Computed values

| formula | case | theory | remark | Ga(OH) kinetic energy perpendicular to the surface at 8.73 fs [eV] | Ga(OH) kinetic energy perpendicular to the surface at 17.73 fs [eV] | Ga(OH) kinetic energy perpendicular to the surface at 28.23 fs [eV] | Ga(OH) kinetic energy perpendicular to the surface at 38.73 fs [eV] | Ga(OH) kinetic energy perpendicular to the surface at 52.23 fs [eV] | Ga(OH) kinetic energy perpendicular to the surface at 65.73 fs [eV] |
|---|---|---|---|---|---|---|---|---|---|
| rearranged form of amorphous InGaZnO4 with OH | recoil ejection of Ga(OH) from the surface, kick along the outward normal to the group Ga(OH) as a whole, which has 3 Ga-O bonds to the surface and whose Ga lies 2.48 Å below the highest atom, 1.16 nm² cell at 0 K, one trajectory after a recoil of 16.61 eV | r2SCAN molecular dynamics | may be off, as the trajectory didn't conserve energy well; a learned potential made the glass | 15.32 | 12.93 | 10.15 | 7.84 | 5.76 | 4.95 |